DFT results

RPBE on r2SCAN geometries gives Ni diffusing by the vacancy mechanism in ZrC in Fm-3m (on C's site, paired with a vacancy of C) (remark: not checked against measurements) an Eb(solute–vacancy), with Eb > 0 for attraction of 0.16 eV.
PBEsol on r2SCAN geometries predicts that Y migration by the vacancy mechanism in IrAl in Pm-3m (on Ir's site, paired with a vacancy of Ir) (remark: not checked against measurements; may not be converged with the cell's size) has an Eb(solute–vacancy), with Eb > 0 for attraction of 0.41 eV.
r²SCAN predicts that K migration by the vacancy mechanism in RhAl in Pm-3m (on Al's site, paired with a vacancy of Al) (remark: not checked against measurements) has an Eb(solute–vacancy), with Eb > 0 for attraction of -0.01 eV.
r²SCAN gives Hf migration by the vacancy mechanism in NbN in P-6m2 (on Nb's site, paired with a vacancy of Nb) (remark: not checked against measurements) an Eb(solute–vacancy), with Eb > 0 for attraction of 0.38 eV.
PBEsol on r2SCAN geometries predicts that Mn diffusing by the vacancy mechanism in Al3Ni2 in P-3m1 (on Al's site, paired with a vacancy of Al) (remark: not checked against measurements) has an Eb(solute–vacancy), with Eb > 0 for attraction of 0.04 eV.
optB86b-vdW on r2SCAN geometries predicts that W diffusing by the vacancy mechanism in AlOs in Pm-3m (starting from W on Os's site and a vacancy of Os, whose lowest pair has W moved to Al's site) (remark: not checked against measurements; may not be converged with the cell's size; the host rearranges differently round the pair and the lone vacancy) has an Eb(solute–vacancy), with Eb > 0 for attraction of 0.80 eV.
PBEsol on r2SCAN geometries predicts that vanadium diffusing by the vacancy mechanism in AlRu in Pm-3m (on Al's site, paired with a vacancy of Al) (remark: not checked against measurements; a lower, disordered structure isn't counted; the vacancy wasn't relaxed in its final electronic state; in the lowest pair an atom of Ru has filled the Al vacancy and left its own site empty) has an Eb(solute–vacancy), with Eb > 0 for attraction of -0.04 eV.
optB86b-vdW on r2SCAN geometries gives Rh diffusing by the vacancy mechanism in CoSi2 in Fm-3m (starting from Rh on Si's site and a vacancy of Si, whose lowest pair has Rh moved to Co's site) (remark: not checked against measurements; the host rearranges differently round the pair and the lone vacancy) an Eb(solute–vacancy), with Eb > 0 for attraction of 0.58 eV.
PBEsol on r2SCAN geometries predicts that Pd diffusing by the vacancy mechanism in TaN in P-62m (on Ta's site, paired with a vacancy of Ta) (remark: not checked against measurements; may not be converged with the cell's size) has an Eb(solute–vacancy), with Eb > 0 for attraction of 0.14 eV.
PBEsol on r2SCAN geometries predicts that Ta diffusing by the vacancy mechanism in AlSc in Pm-3m (on Sc's site, paired with a vacancy of Sc) (remark: not checked against measurements) has an Eb(solute–vacancy), with Eb > 0 for attraction of 0.19 eV.
r²SCAN gives Ga diffusing by the vacancy mechanism in RuSi in Pm-3m (on Ru's site, paired with a vacancy of Ru) (remark: not checked against measurements; may not be converged with the cell's size) an Eb(solute–vacancy), with Eb > 0 for attraction of 0.30 eV.
PBEsol on r2SCAN geometries gives Zn diffusing by the vacancy mechanism in Ta2N in P-31m (on Ta's site, paired with a vacancy of Ta) (remark: not checked against measurements) an Eb(solute–vacancy), with Eb > 0 for attraction of 0.21 eV.